Computed values

Cl on the Te site (Cl(Te)) in zincblende CdTe in F-43m, no. 216 (global-minimum configuration found for each charge state) was studied in DFT-HSE06 (remark: not checked against measurements), where its hydrostatic strain-induced shift in formation energy for charge state q = +1 at ΔV/V = -1.5%, with EF at the valence band maximum equals -1 meV, its change in defect formation energy at -2% biaxial strain in the (001) plane, most favorable orientation, charge state +1, Fermi level at the VBM equals 48 meV and its change in defect formation energy at +2% biaxial strain in the (001) plane, most favorable orientation, charge state +1, Fermi level at the VBM equals 82 meV. Within r2SCAN on HSE06 geometries, B on Mg's site next to Li on Mg's site in MgO in Fm-3m (charge +1, spin 1/2, about Cs symmetry, nucleus: B with 3 O at 1.39 to 1.42 Å, 2 Mg at 2.41 Å and 1 Li at 2.44 Å, part of the defect, 2.79 Å from the atom with the most spin) (remark: HSE06, which gave the structure, may spread the hole too far) is found to have a nuclear quadrupole coupling constant of ¹¹B of 3.45 MHz and a site spin magnetisation (Voronoi-cell integration) of -0.002 electrons.